| Crystal | Symmetry | Functional | Shear modulus [GPa] | Young's modulus [GPa] |
|---|---|---|---|---|
| Tl2WO6 | #13 | r2SCAN+rVV10 | 37 | 98 |
| LiNd3SiS7 | #173 | r2SCAN meta-GGA | 38 | 96 |
| ScCu14Al | #25 | r2SCAN meta-GGA | 47 | 128 |
| TiNb10VB24 | #187 | r2SCAN meta-GGA | 217 | 518 |